| Formula | Case | Method | Remark | Result |
|---|---|---|---|---|
| gaseous SnH(OMe)3 | name: hydridotrimethoxotin | binary-encounter-Bethe (BEB) theory on G0W0 levels//ωB97X-D3(BJ) | this method missed its lab check | σ_max (total electron-impact ionization) 18.4 Å² |
| gaseous GeHEt2 | name: diethylhydridogermanium | binary-encounter-Bethe (BEB) theory on G0W0 levels//ωB97X-D3(BJ) | this method missed its lab check | σ_max (total electron-impact ionization) 16.7 Å² |
| gaseous AlH(NHtBu) | name: (tert-butylamido)hydridoaluminium | binary-encounter-Bethe (BEB) theory on G0W0 levels//ωB97X-D3(BJ) | this method missed its lab check | σ_max (total electron-impact ionization) 18.2 Å² |
| gaseous BMe3(OMe2) | name: (dimethyl ether)trimethylboron | binary-encounter-Bethe (BEB) theory on Hartree-Fock orbitals with an ωB97M-V threshold | this method missed its lab check | σ_max (total electron-impact ionization) 18.5 Å² |
| gaseous PH2(OH) | name: hydroxyphosphine | binary-encounter-Bethe (BEB) theory on G0W0 levels//ωB97X-D3(BJ) | this method missed its lab check | σ_max (total electron-impact ionization) 6.29 Å² |
| gaseous SiH3(CH2SiMe3) | name: (trimethylsilylmethyl)silane | binary-encounter-Bethe (BEB) theory on G0W0 levels//ωB97X-D3(BJ) | this method missed its lab check | σ_max (total electron-impact ionization) 20.7 Å² |
| gaseous ZrCl2(NEtMe) | name: dichloro(ethylmethylamido)zirconium | binary-encounter-Bethe (BEB) theory on G0W0 levels//ωB97X-D3(BJ) | not checked against measurements | σ_max (total electron-impact ionization) 23.1 Å²; electron energy at the peak of the ionisation cross section 70 eV |
| gaseous Fe(CO)3(NMe3) | name: tricarbonyl(trimethylamine)iron | binary-encounter-Bethe (BEB) theory on G0W0 levels//ωB97X-D3(BJ) | not checked against measurements | σ_max (total electron-impact ionization) 25.2 Å²; electron energy at the peak of the ionisation cross section 88 eV |